Computed values

Q: What does r2SCAN+rVV10 give for monoclinic Ca2GaNSn (space group P21/m, monoclinic)?
A: The shear modulus is 35 GPa and the Young's modulus is 87 GPa.

Q: What does r²SCAN give for hexagonal La3RuTl (space group P63/m, hexagonal)?
A: The shear modulus is 20 GPa and the Young's modulus is 51 GPa.